First-principles data

DFT (r2SCAN) predicts that Sn2MgSe3 (space group Immm) has a calculated smallest direct gap of 0.738 eV. DFT (PBEsol) gives MgCdPbHgSe4 (space group I-4) (at 4.5 GPa) a calculated smallest direct gap of 1.679 eV. TASK gives C7H3ClN2O2 (space group P-1) (at 6 GPa) a calculated smallest direct gap of 2.788 eV. hybrid DFT (HSE06) predicts that Na3AuS2 (space group R32) has a calculated smallest direct gap of 3.272 eV and a hole mass (harmonic mean over directions) of 1.582 m_e.